Calculated properties

compound  case  method  remark  result
amorphous InGaZnO4 of low density (4.75 g/cm³)  In atom (bonded to 6 O; 3.67 Å from the defect) at interstitial H (charge +1; as a hydroxyl; nearest metals Zn at 2.4 Å, Zn at 2.4 Å, Ga at 2.7 Å, In at 2.9 Å and Zn at 3.4 Å)  HSE06 on r²SCAN geometries  such values missed their lab check, which had only other elements; a learned potential made the glass  ¹¹⁵In nuclear quadrupole coupling constant (C_Q) -266 MHz
splitting of Al(CH3)2* into Al(CH3)* + CH3* on the mixed aluminum/scandium-terminated Al3Sc(111) surface  -  r²SCAN+rVV10//rev-vdW-DF2  this method puts whole depositions too far uphill  energy change of the surface reaction, each species adsorbed on its own -0.02 eV
gas-phase reaction W(NtBu)2(NMe2)2 + SiH4 → W(NtBu)2H(NMe2) + SiH3(NMe2)  -  PBE0-D3(BJ)  not checked against measurements  ΔrH(298 K) 23.9 kJ mol⁻¹; entropy of reaction at 298 K and 1 bar 34 J/(mol K)
OSG (SiCOH) with two methyl groups per three Si atoms (modeled as Si27C18O45H54)  reaction Si-O + NH3 → Si-NH2 + H-O of one molecule with one Si-O bond, arithmetic mean across 3 typical bonds  PBE0-D3(BJ) on r²SCAN+rVV10 geometries  the same calculation in r2SCAN+rVV10 missed its lab check on reaction energies; the glass is a bond-switching model  energy of reaction from the separated gas molecule and glass, negative when energetically favored 0.66 eV
RhCl adsorbed on Rh(111) already carrying 7.9 O adatoms per square nanometre  slab area 1.01 × 10⁻¹⁴ cm² per cell  RPBE//rev-vdW-DF2  the same calculation in rev-vdW-DF2 missed its lab check on clean surfaces; the layer rearranges into a higher form than its reference, and a lower one may exist; the search may have missed a lower arrangement of the layer  formation energy, ΔE_form, using solid Rh, HCl gas and H2 gas as references 1.36 eV; ΔE_ads relative to the clean surface (positive = weaker adsorption) 0.82 eV
SiCl2N(C(CH3)(NCH3))(CH3)* → SiClN(C(CH3)(NCH3))(CH3)* + Cl* on the Ru/Si-terminated (110) surface of CsCl-type RuSi  -  rev-vdW-DF2  not checked against measurements  energy change of the surface reaction, each species adsorbed on its own 0.26 eV
monoclinic HfO2, space group P21/c, doped with lanthanum (12.5% of cation sites) and containing 3.12% compensating oxygen vacancies  zero pressure, one Hf28La4O62 SQS  DFT (LDA)  not checked against measurements  ΔE vs. Pca2_1 -2.9 meV per formula unit
InP(100)-(2×2), ending in P dimers with one H each  band of the bend of PH bonded to two In and P (the lower in wavenumber of 2 such; 4 modes per cell), computational cell 1.4 nm² in area  rev-vdW-DF2  not checked against measurements  surface-normal component of the infrared intensity per cell 0.1 km/mol
added In atom in organosilicate glass (SiCOH), methyl-to-silicon ratio 2:3  q = +1, cell-to-cell mean  DD-PBE0 on r²SCAN geometries  not checked against measurements; the glass is a bond-switching model  energy barrier to migrate 10 Å from the most stable site 0.78 eV
Si(100)-(2×1), with one H on each dimer atom  band of the C-C stretch of CH3 bonded to C (mixed with the wag of CH2 bonded to C and Si; one mode per cell) at the reacting site after the step Si-H* + Si(nPr)Cl3 → Si-Si(nPr)Cl2* + HCl, 1.2 nm² cell  DFT-PBEsol  not checked against measurements; the product may have lower forms; rough, from few k-points  IR intensity per cell summed over both in-plane directions 3.3 km/mol
thermal ALD of TiAl on Al-terminated γ-TiAl(110) from Ti(CH3CH(CH3)O)4, then AlCl3, then H2  doses: 10 Pa for 2 s then 100 Pa for 10 s then 100 Pa for 10 s, with 5 s purges  a mean-field microkinetic model on RPBE//rev-vdW-DF2 (worse than guessing on published processes)  this model missed its lab check; the model has no sink for the precursor's carbon, so any that stays limits growth; saturation is unsure, as dense layers rebuild the surface; etching; that may be false, as this functional puts deposition too far uphill; the amount may depend on the film's assumed reach  net Al GPC at 300 °C -7.5 atoms/nm²; net Ti GPC at 300 °C -7.5 atoms/nm²; net Al GPC at 400 °C -7.5 atoms/nm²; net Ti GPC at 400 °C -7.5 atoms/nm²
amorphous form of HfF4  reaction HfBr3* + F* → Hf vacancy + HfFBr3(g) at a top Hf atom (originally bonded to 6 F), periodic surface cell, 1.39 nm² in area  RPBE//r²SCAN+rVV10  not checked against measurements; a state may be metastable; one site of one small amorphous model  desorption energy of the volatile etch product -0.11 eV
H atom loss from gaseous TaH2Cl to form TaHCl  -  PBE0-D3(BJ)//ωB97X-D3(BJ)  not checked against measurements; a ground state's spin is unsure  bond dissociation energy at 0 K 3.12 eV
Mo(CO)6/Ge(100)-p(2×2), clean surface with buckled dimers  coverage 0.78 × 10¹⁴ cm⁻², molecular state  r²SCAN+rVV10  this method missed its lab check; at best metastable, as a reacted form is lower in r2SCAN+rVV10  adsorption energy (negative if bound) -0.50 eV
gaseous TiI  name: titanium monoiodide  ωB97M-V//ωB97X-D3(BJ)  -  E(cation, optimized) − E(cation, neutral geometry) -0.06 eV; ΔE for anion relaxation from the neutral equilibrium structure -0.11 eV
clean Ru(0001) surface  reaction MoCl5 → MoCl4* + Cl* at a full inhibitor layer of bis(dimethylamino)dimethylsilane (bound by SiMe2(NMe2)2 → SiC6H17N2* + ½ H2; 1.9 per nm²), 1.57 nm² of surface per supercell  r²SCAN+rVV10  an unconfirmed saddle; the inhibitors move aside, over an unknown barrier  reacting Mo-Cl distance at the transition state 3.14 Å; reacting Cl-Ru distance at the transition state 2.52 Å
Pca2_1 ZrO2 (001) slab in vacuum (2 cation layers)  polar along c, 1 F⁻_ads (positive face) and 1 F_O (negative face) per 27 Å² surface cell, polarity labels refer to the as-cut slab  r²SCAN+rVV10  not checked against measurements; the film left that phase as it relaxed, and what it became depends on the search  half the slab's total excess 2D stress along the 5.06 Å lattice vector (tensile positive) -0.21 N/m; surface excess stress per side of the slab, at right angles to the 5.06 Å cell axis (negative if compressive) -1.10 N/m; per-face excess shear stress magnitude along the 5.06 Å cell vector 0.92 N/m
β-Si3N4  yttrium substitutional on silicon  r²SCAN with HSE06 band edges  such peaks were too low in GaN; this method missed its lab check on levels  peak emission energy Eem for electron capture at charge 0 (if radiative) 2.87 eV
polar orthorhombic (Pca21) ZrO2 with La on 6.25% of the cation sites and H on 3.12% of the anion sites  stress-free, one quasi-random Zr30La2O62H2 cell  DFT (LDA)  not checked against measurements  B_VRH 211 GPa; polycrystalline shear modulus in the Hill approximation 101 GPa
hexagonal BN  carbon substitutional on nitrogen, at the measured lattice, charge 0, spin 1/2, about D3h symmetry, nucleus: B with 3 N at 1.44 to 1.46 Å, 2.9 Å from the atom with the most spin, mean of 3 alike  PBEsol on HSE06 geometries  -  ¹¹B Fermi contact term A_iso -1.27 MHz; dipolar hyperfine coupling T of ¹¹B (A∥ = a_iso + 2T) -0.53 MHz; CQ(¹¹B) 3.49 MHz; site spin magnetisation (Voronoi-cell integration) 0.011 electrons
loss of one Cl atom from adsorbed SiCl2F2 to the surface, forming SiClF2* and Cl*, on Si-terminated CoSi2(111)  -  harmonic transition-state theory on RPBE//rev-vdW-DF2  -  log₁₀(k_−1/s⁻¹), reverse step, per site with θ = 1 for each reacting adsorbate, T = 300 °C -1.8; log10 of the reactive sticking probability at 300 °C -17.1
otherwise hydrogen-covered 4H-SiC(0001)  reaction CH3* → CH2* + H* (decomposition of an adsorbed fragment; the group's H moves to a surface Si atom that is two bonds from its site) at two neighbouring top atoms (Si-CH3 and bare Si), slab model with a 0.98 nm² lateral cell  transition-state theory on ωB97M-V//r²SCAN+rVV10 with a CCSD(T) cluster correction  r2SCAN+rVV10 missed its lab check on barriers  common logarithm of the reaction rate constant over the barrier (s⁻¹) at T = 1100 °C 7.8; common logarithm of the reaction rate constant over the barrier (s⁻¹) at T = 1350 °C 8.6; common logarithm of the reaction rate constant over the barrier (s⁻¹) at T = 1600 °C 9.2
RuAl(110) (clean surface)  surface Al atom (bonded to 6 Ru and 4 Al, and to O of the adsorbate; level with the adsorbate-free surface's top heavy atom) beside intact adsorbed acetylacetone (enol), areal coverage of 1.00 per square nanometer  r²SCAN on r²SCAN+rVV10 geometries  -  Bader charge on Al in the ground state 2.02 e; final-state Bader charge of Al, including the core-hole charge 0.85 e
amorphous Si:H at 10 at.% H concentration (cell composition H12Si108)  one HCl molecule  r²SCAN+rVV10  not checked against measurements; a learned potential made the glass; for the intact gas, which may also react with the glass  solution energy E_sol at the lowest-energy site (gas-phase reference, negative = bound, median over 5 simulation cells) -0.17 eV; zero-point-corrected solution energy at the lowest-energy site (gas-phase reference, negative when bound, median over 5 cells) -0.14 eV
amorphous 2:1:3 indium-gallium-zinc oxide  Ga atom (with a share of the trapped electrons; neighbours O at 1.85, 1.93 and 1.98 Å; nearest metal Ga at 2.41 Å; 4.66 Å from the defect) at interstitial H (charge -1; as a hydroxyl; nearest metals Ga at 2.4 Å, Zn at 2.5 Å, Zn at 2.5 Å, In at 2.5 Å and Zn at 2.6 Å)  r²SCAN ΔSCF  not checked against measurements; a learned potential made the glass; it may ionize in a larger cell; metals trap two of the electrons, and in HSE06 such forms are almost never as stable as charge +1; includes a lasting rearrangement of the glass; without the cell's charged background, about 0.2 eV higher per unit of positive charge  Ga 2p core-level binding energy shift relative to the Ga average in the defect-free film -0.71 eV
the aqueous cleavage of the Ge-Si bond of Ge(OSiH3)2(SiH3)-SiH3 (a cluster model of SiGe under its native oxide) by F⁻  3 further explicit waters, etchant at 1 mol/L, associative path  PBE0-D3(BJ)/SMD//B3LYP-D4  this method missed its lab check; B3LYP-D4 and ωB97M-V disagree, so the saddle may be misplaced; ωB97M-V's barriers for Ge and SiGe are far above those from measured etch rates  Gibbs free energy barrier at 25 °C (largest rise from the reactants or any preceding minimum) 141.0 kJ mol⁻¹; log10 of the reaction rate per bond in 1/s from the Eyring equation at 25 °C with 1 M etchant -11.9
loss of one Cl atom from adsorbed TaCl2 to the surface, forming TaCl* and Cl*, on Al-terminated Al3Ta(110)  -  optB88-vdW//rev-vdW-DF2  the same calculation in rev-vdW-DF2 missed its lab check  ETS − EIS, with the adsorbed reactant as initial state 0.64 eV
the aqueous cleavage of the Si-O bond of Si(OH)3-OGa(OH)2(H2O) (a cluster model of a silicate of Ga) by OH⁻  3 further explicit waters, etchant at 1 mol/L, associative path  ωB97M-V/C-PCM//B3LYP-D4  this method missed its lab check; includes the metal's uptake of water; the metal may hold too few waters; forms with a further bridge, which can be much lower, were left out  reactant-complex free energy at 25 °C, referenced to the free reactants -86.4 kJ mol⁻¹; free energy of TS1 with respect to the isolated reactants at 25 °C (Si–O formation with 2 H transfers) 22.1 kJ mol⁻¹; free energy ΔG of the reaction intermediate referenced to infinitely separated reactants (adduct, 25 °C) -36.0 kJ mol⁻¹; relative free energy of TS2 at 25 °C (Si-O cleavage, separated reactants taken as zero) -27.3 kJ mol⁻¹; ΔG(separated reactants → product complex) at 25 °C -67.0 kJ mol⁻¹
the reaction Ir(C2H4)(Cp)* → Ir(C2H4)* + (Cp)* on Ir(211)  -  harmonic transition-state theory on RPBE//rev-vdW-DF2  no saddle, as the path falls straight to the products  log₁₀(k_−1/s⁻¹), reverse step, per site with θ = 1 for each reacting adsorbate, T = 300 °C 0.8
gas-phase dissociative ionization e⁻ + Ir(OMe) → Ir⁺ + OCH3 + 2 e⁻  -  r²SCAN-D4//ωB97X-D3(BJ)  not checked against measurements; a ground state's spin is unsure  thermodynamic energy threshold E_thr at 0 K 11.81 eV
NiSi2  {100}-microfaceted close-packed step (A step) on the (111) surface, unreconstructed fluorite lattice, single-height step modelled by a stepped (223) surface, terraces 15.4 Å across capped by a whole Si-Ni-Si triple layer, third most favourable edge in PBEsol with chemical potentials halfway between their limits, 4-coordinate Ni as the most undercoordinated atom, 1 Si atom missing per repeat compared with the bulk and terraces  DFT-PBEsol  rough, as it depends on the slab's thickness; such dipoles came out smaller than the few measured ones  dipole moment per step-edge period μ_step (positive for a work function decrease) 0.056 D
amorphous Al-Sn-Zn oxide (Al:Sn:Zn = 1:2:4)  -  DFT-r2SCAN  a learned potential made the glass; not checked against measurements; this method's gaps are too narrow, to judge by measurements on In-Ga-Zn oxides; larger cells give narrower gaps  theoretical band gap including tail states 1.53 eV